Computed values

monoclinic In2Al3GaP4As2 in #5 / DFT-PBEsol / bulk modulus 75 GPa
orthorhombic ZrInSn in #63 / DFT-PBEsol / bulk modulus 94 GPa
orthorhombic TeSeO4 in #20 / DFT-PBEsol / bulk modulus 36 GPa
monoclinic Sr2CaLaTe4 in #10 / hybrid DFT (HSE06) / bulk modulus 41 GPa
orthorhombic Mg3Te2Se in #71 / HSE12 / bulk modulus 55 GPa
rhombohedral Ag6Cu in #166 / EAM (force field) / bulk modulus 110 GPa
tetragonal Ag2ClBr in #122 / PET-OMAD-S (machine-learned potential) / bulk modulus 38 GPa
Zr3NbC2N2 in P-6m2 / PET-OMat-S (machine-learned potential) / bulk modulus 233 GPa
tetragonal Hf8Sn in #139 / PET-OMat-S (machine-learned potential) / bulk modulus 102 GPa
orthorhombic Sb2OS2 in #36 / DFT-PBEsol / bulk modulus 45 GPa
orthorhombic HfTi2O in #65 / DFT-PBEsol / bulk modulus 162 GPa
FeCoNi3 in R3m / PET-OMat-S (machine-learned potential) / bulk modulus 173 GPa